DFT results

| Crystal | Space group | measured | Theory | Result |
|---|---|---|---|---|
| Rb2AuTl | Fm-3m | - | PBEsol | crystal density 6.57 g/cm3; Fermi-level density of states 1.17 per eV per atom |
| Y2GaI2 | P-3m1 | - | r2SCAN+rVV10 | crystal density 5.23 g/cm3; E_hull (compound itself excluded from the hull) 35 meV atom⁻¹; cohesive energy per atom 4.12 eV/atom; Fermi-level density of states 0.35 per eV per atom |
| strontium thiocyanate | C2/c | - | r²SCAN | crystal density 2.52 g/cm3; E_hull (compound itself excluded from the hull) 144 meV atom⁻¹; cohesive energy per atom 5.21 eV/atom |
| lead(II) metavanadate | C2/m | PbV2O6 (Pnma): density 5.88 g/cm³ | r2SCAN+rVV10 | crystal density 5.83 g/cm3; E_hull (compound itself excluded from the hull) 24 meV atom⁻¹; cohesive energy per atom 5.66 eV/atom |
| Li2MgSiS4 | Pnma | - | r²SCAN | crystal density 2.25 g/cm3; cohesive energy per atom 3.91 eV/atom |
| Ac2Cu | P-3m1 | - | r²SCAN | crystal density 7.95 g/cm3; cohesive energy per atom 3.72 eV/atom |
| Pd5Cd4Si | P4/mmm | - | r²SCAN | crystal density 10.30 g/cm3; E_hull (compound itself excluded from the hull) 34 meV atom⁻¹; cohesive energy per atom 3.40 eV/atom; Fermi-level density of states 0.29 per eV per atom |
| Ba2CdTe3 | Pnma | - | r2SCAN+rVV10 | crystal density 5.70 g/cm3; E_hull (compound itself excluded from the hull) -7 meV atom⁻¹; cohesive energy per atom 3.80 eV/atom |
| CsPd4SiP2 | P4/mmm | - | r²SCAN | crystal density 6.62 g/cm3; cohesive energy per atom 4.10 eV/atom; Fermi-level density of states 0.48 per eV per atom |
| Cs2SnBiAs | C2/m | - | r²SCAN | crystal density 4.90 g/cm3; E_hull (compound itself excluded from the hull) 4 meV atom⁻¹; cohesive energy per atom 2.47 eV/atom |
| YbRhIn4 | Pmma | - | r²SCAN | crystal density 8.99 g/cm3; E_hull (compound itself excluded from the hull) 26 meV atom⁻¹; cohesive energy per atom 3.37 eV/atom; Fermi-level density of states 0.40 per eV per atom |
| CoCuAl6Te2 | P4mm | - | r2SCAN+rVV10 | crystal density 4.49 g/cm3; E_hull (compound itself excluded from the hull) 88 meV atom⁻¹; cohesive energy per atom 3.95 eV/atom; Fermi-level density of states 0.23 per eV per atom |